With r2SCAN+rVV10, we obtain for ReHfS2Te2 [P3m1] a theoretical band gap of 0.0 eV.